First-principles data

With MS2, we obtain for LiMg6GaO8 (P4/mmm) (+1% [110] uniaxial strain) an electron effective mass of 0.42 m₀.
With PBEsol+D3(BJ), we obtain for Ga2AlB3N6 (Amm2) an electron effective mass of 0.48 m₀.
Calculations on La2LuAl3O9 (Cmmm) with GGA-PBE yield an electron effective mass of 0.55 m₀.
Calculations on orthorhombic CaTiO3 (Pnma) (+1% biaxial strain in the (001) plane) with GGA-PBEsol yield an electron effective mass of 0.69 m₀.
Calculations on GeSi7C8 (P3m1) with GLLB-SC yield an electron effective mass of 0.36 m₀.
With GGA-PBE, we obtain for silver tetrafluoroaurate (AgAuF4) (I4/mcm) (same cell size and shape as NaAuF4) an electron effective mass of 1.47 m₀.
Calculations on Rb3Ca2Cl7 (I4/mmm) with revPBE+D3(BJ) yield an electron effective mass of 0.46 m₀.
With GGA-PBEsol, we obtain for Sc2In2GaN5 (R3m) (+1% [0001] uniaxial strain) an electron effective mass of 0.35 m₀.
Calculations on ScIn2GaO6 (R3) (-1% biaxial strain in the (0001) plane) with DFT-LDA yield an electron effective mass of 0.28 m₀.
Calculations on Cs4Au6S5 (P31m) (+3% biaxial strain in the (0001) plane) with GGA-PBEsol yield an electron effective mass of 0.82 m₀.
Calculations on InGaSe2 (I222) with r²SCAN (remark: doubtful: the gap is so narrow that the bands may be inverted) yield an electron effective mass of 0.42 m₀.
With GGA-PBEsol, we obtain for AgThCuS3 (Cmcm) an electron effective mass of 1.03 m₀.
With RPBE, we obtain for MgZnSiGeO6 (R3) an electron effective mass of 0.32 m₀.
With GGA-PBEsol, we obtain for PbFCl-type BaFI (+1.6% [100] uniaxial strain) an electron effective mass of 0.46 m₀.
Calculations on BAl3As4 (Amm2) ((100) plane strained biaxially by -1.5%) with GLLB-SC yield an electron effective mass of 0.18 m₀.
Calculations on a freestanding sheet of Mo2S3Se with r²SCAN yield an electron effective mass of 0.45 m₀.
Calculations on cubic SrSnO3 (Pm-3m) (at 4 GPa) with WC yield an electron effective mass of 0.18 m₀.
With GGA-PBEsol, we obtain for cubic strontium zirconate (Pm-3m) an electron effective mass of 0.49 m₀.
With GGA-PBE, we obtain for Al4AsSb3 (R3m) (+2% biaxial strain in the (0001) plane) (remark: doubtful: the gap is so narrow that the bands may be inverted) an electron effective mass of 0.08 m₀.
With DFT-LDA, we obtain for PZT 50/50 (Pb2ZrTiO6) (R3m) an electron effective mass of 1.31 m₀.
With GGA-PBEsol, we obtain for K2TaNbO6 (P4/mmm) (at a pressure of 4 GPa) (remark: doubtful) an electron effective mass of 0.39 m₀.
With GGA-PBE, we obtain for Cd2SSe (Cm) an electron effective mass of 0.09 m₀.
Calculations on GaAl6N7 (R3m) (+3% biaxial strain in the (0001) plane, other dimensions held) with DFT-LDA yield an electron effective mass of 0.38 m₀.
With DFT-LDA, we obtain for SnGe3Si2N8 (Pm) ((001) plane strained biaxially by +0.5%) an electron effective mass of 0.33 m₀.